We ran DFT-r2SCAN on AgGaSeS in I212121 (at 300 K) and found that its phonon frequency below which 50% of the heat is carried is 43 cm⁻¹ and its phonon frequency below which 90% of the heat is carried is 223 cm⁻¹.
When Er3BeCrS7 in P63 (at 300 K) is calculated with DFT-r2SCAN, the phonon frequency below which 50% of the heat is carried is 38 cm⁻¹ and the phonon frequency below which 90% of the heat is carried is 167 cm⁻¹.
We ran DFT-r2SCAN on Li8TaNb7O24 in R3 (at 300 K) and found that its phonon frequency below which 50% of the heat is carried is 72 cm⁻¹ and its phonon frequency below which 90% of the heat is carried is 192 cm⁻¹.
We ran DFT-r2SCAN on La2Hf2O5S2 in I4/mmm (at 600 K) and found that its phonon frequency below which 50% of the heat is carried is 61 cm⁻¹ and its phonon frequency below which 90% of the heat is carried is 256 cm⁻¹.
We ran DFT-r2SCAN on ZnRuTeO6 in P42nm (at 600 K) and found that its phonon frequency below which 50% of the heat is carried is 81 cm⁻¹ and its phonon frequency below which 90% of the heat is carried is 208 cm⁻¹.
When Ba3Zn2P4 in C2/m (at 300 K) is calculated with r2SCAN+rVV10, the phonon frequency below which 50% of the heat is carried is 42 cm⁻¹ and the phonon frequency below which 90% of the heat is carried is 100 cm⁻¹.
We ran r2SCAN+U on CuNiV4O12 in C2 (at 300 K) and found that its phonon frequency below which 50% of the heat is carried is 55 cm⁻¹ and its phonon frequency below which 90% of the heat is carried is 327 cm⁻¹.
When InCrCl6 in C2 (at 600 K) is calculated with r2SCAN+U+rVV10, the phonon frequency below which 50% of the heat is carried is 39 cm⁻¹ and the phonon frequency below which 90% of the heat is carried is 86 cm⁻¹.
When HoBi2O4I in P4/mmm (at 300 K) is calculated with DFT-r2SCAN, the phonon frequency below which 50% of the heat is carried is 61 cm⁻¹ and the phonon frequency below which 90% of the heat is carried is 282 cm⁻¹.
When MnSn4Te5 in I4 (at 300 K) is calculated with r2SCAN+rVV10, the phonon frequency below which 50% of the heat is carried is 39 cm⁻¹ and the phonon frequency below which 90% of the heat is carried is 94 cm⁻¹.
We ran DFT-r2SCAN on Ca2Bi2O2S3 in C2/m (at 300 K) and found that its phonon frequency below which 50% of the heat is carried is 38 cm⁻¹ and its phonon frequency below which 90% of the heat is carried is 189 cm⁻¹.
When KPr(SO4)2 in P-1 (at 600 K) is calculated with DFT-r2SCAN, the phonon frequency below which 50% of the heat is carried is 47 cm⁻¹ and the phonon frequency below which 90% of the heat is carried is 234 cm⁻¹.
When CdI2-type silicon disulfide (at 600 K) is calculated with r2SCAN+rVV10, the phonon frequency below which 50% of the heat is carried is 131 cm⁻¹ and the phonon frequency below which 90% of the heat is carried is 290 cm⁻¹.
We ran DFT-r2SCAN on Sr7Ru4O19 in C2/m (at 300 K) and found that its phonon frequency below which 50% of the heat is carried is 55 cm⁻¹ and its phonon frequency below which 90% of the heat is carried is 219 cm⁻¹.
We ran DFT-r2SCAN on LaYbS3 in Pnma (at 300 K) and found that its phonon frequency below which 50% of the heat is carried is 41 cm⁻¹ and its phonon frequency below which 90% of the heat is carried is 111 cm⁻¹.
When Na2MgGeO4 in Pc (at 600 K) is calculated with DFT-r2SCAN, the phonon frequency below which 50% of the heat is carried is 62 cm⁻¹ and the phonon frequency below which 90% of the heat is carried is 161 cm⁻¹.